DFT results

MACE-MPA-0 (machine-learned potential) predicts that Cu₃Ir₄ (I4/mmm, tetragonal) has a shear modulus (VRH average) of 112.6 GPa, a Young's modulus (Voigt–Reuss–Hill average) of 290.5 GPa, an elastic stiffness c11 of 458.7 GPa, an elastic stiffness c12 of 126.0 GPa, an elastic stiffness c13 of 176.0 GPa and an elastic stiffness c33 of 255.4 GPa.
PET-OMat-S (machine-learned potential) predicts that PdAu5Ga2Bi2 (P3m1) (remark: doubtful: it relaxed to a cell whose proportions differ from the given one's by over 8%) has a shear modulus (VRH average) of 6.61 GPa, a Young's modulus (Voigt–Reuss–Hill average) of 19.18 GPa, an elastic stiffness c11 of 92.85 GPa, an elastic stiffness c12 of 76.48 GPa, an elastic stiffness c13 of 52.96 GPa and an elastic stiffness c33 of 62.72 GPa.
vdW-DF3-opt2 gives calcium orthosilicate (I4/mmm, tetragonal) (at 16 gigapascals) a shear modulus (VRH average) of 129.7 GPa, a Young's modulus (Voigt–Reuss–Hill average) of 328.9 GPa, an elastic stiffness c11 of 395.4 GPa, an elastic stiffness c12 of 143.3 GPa and an elastic stiffness c13 of 153.6 GPa. When Ca2SiO4 (phase not stated) at ambient pressure is measured, the Young's modulus is 140 GPa.
PET-OMat-S (machine-learned potential) gives CoAlF6 (R-3) a shear modulus (VRH average) of 39.26 GPa, a Young's modulus (Voigt–Reuss–Hill average) of 85.22 GPa, an elastic stiffness c11 of 80.78 GPa, an elastic stiffness c12 of -18.26 GPa, an elastic stiffness c13 of 26.71 GPa and an elastic stiffness c33 of 105.5 GPa.
PET-OMAD-S (machine-learned potential) predicts that Sn6SSe3Te2 (P3m1) has a shear modulus (VRH average) of 25.02 GPa, a Young's modulus (Voigt–Reuss–Hill average) of 64.06 GPa, an elastic stiffness c11 of 79.39 GPa, an elastic stiffness c12 of 25.38 GPa, an elastic stiffness c13 of 40.13 GPa and an elastic stiffness c33 of 67.49 GPa.
PET-MAD-S 1.6 (machine-learned potential) gives La₄GeAsTe₂ (P2/m, monoclinic) a shear modulus (VRH average) of 31.31 GPa, a Young's modulus (Voigt–Reuss–Hill average) of 78.18 GPa, a Poisson's ratio νH in the Hill approximation of 0.248, a speed of sound (longitudinal, polycrystalline) of 3.904 km s⁻¹, a polycrystalline transverse sound velocity of 2.259 km s⁻¹ and a Debye temperature (elastic) of 234.1 K.
DFT-r2SCAN predicts that AlNbO4 (Cmcm) (on the lattice of AlVO4) has a shear modulus (VRH average) of 42.13 GPa, a Young's modulus (Voigt–Reuss–Hill average) of 113.9 GPa, a Poisson's ratio νH in the Hill approximation of 0.352, a speed of sound (longitudinal, polycrystalline) of 6.253 km s⁻¹, a polycrystalline transverse sound velocity of 2.986 km s⁻¹ and a Debye temperature (elastic) of 452.7 K.
PET-OMat-S (machine-learned potential) predicts that Nb₆Mg₃Ag (Amm2, orthorhombic) (same cell size and shape as Nb₆AgHg₃) has a shear modulus (VRH average) of 39.12 GPa, a Young's modulus (Voigt–Reuss–Hill average) of 102.2 GPa, a Poisson's ratio νH in the Hill approximation of 0.307, a speed of sound (longitudinal, polycrystalline) of 4.705 km s⁻¹, a polycrystalline transverse sound velocity of 2.485 km s⁻¹ and a Debye temperature (elastic) of 308.1 K.